Task: estimate the r2SCAN on HSE06 geometries result for As_O in m-zirconia (charge 0, spin 1/2, on the O site with 3 Zr at a mean 2.09 Å, about C1 symmetry, nucleus: Zr with 6 O at 2.03 to 2.27 Å and 1 As at 2.83 Å, 2.83 Å from the atom with the most spin) (remark: this charge is never the stable one).
Answer: ⁹¹Zr nuclear quadrupole coupling constant (NQCC) -35.4 MHz and Voronoi spin population of the atom 0.044 electrons